Q: What does HSE06 give for the O-F pair (O_N–F_i) in GaN (charge +1, spin 1/2, about C1 symmetry, nucleus: Ga with 4 N at 1.89 to 1.95 Å, 1.89 Å from the atom with the most spin) (remark: this charge is never the stable one; the isotropic part lacks core polarization)?
A: The isotropic hf interaction constant a of ⁶⁹Ga is -106 MHz and the dipolar hyperfine coupling T(⁶⁹Ga) (A∥ = A_iso + 2T) is 2.12 MHz.